DFT results

beta-LiAsSe2; r²SCAN; formation energy -0.64 eV/atom
Ba2CoMnO6 [P6_3mc]; r2SCAN+U; formation energy -2.19 eV/atom
CsFeCl4 [Ama2]; r2SCAN+U+rVV10; formation energy -1.54 eV/atom
Mn2CoZnC [P4/mmm]; r²SCAN; formation energy -0.05 eV/atom
KMnVO4 [Cmcm]; r2SCAN+U; formation energy -2.29 eV/atom
CaB2O4 [C2/c]; PBE; formation energy -2.70 eV/atom; vs experimental value: CaB2O4 (orthorhombic, Pbcn): formation enthalpy = -2031 kJ/mol
Fe2Pd3Pt3 [Pmmm]; r²SCAN; formation energy -0.23 eV/atom
RbCuNpS3 [Cmcm]; r²SCAN; formation energy -1.55 eV/atom
NaMnO4 [I4_1/a], no spin; r²SCAN; formation energy -1.47 eV/atom
CaGe2Cl4 [P-3m1]; r2SCAN+rVV10; formation energy -1.57 eV/atom
Si2O3(SO4) [Cm]; r2SCAN0; formation energy -2.32 eV/atom
Ba4Zn2Fe2O9 [C2]; r²SCAN; formation energy -2.26 eV/atom
Cu5HgS4 [C2], no spin; r²SCAN; formation energy -0.21 eV/atom
H2B4O7 [P2_1]; r²SCAN; formation energy -2.16 eV/atom; vs experimental value: H2B4O7 (phase not stated): formation enthalpy = -676.5 kcal/mol (298 K)
Ca4FeO5 [C2/m]; r2SCAN+U+rVV10; formation energy -2.91 eV/atom
CaPt4Zn2 [I4/mmm]; r²SCAN; formation energy -0.57 eV/atom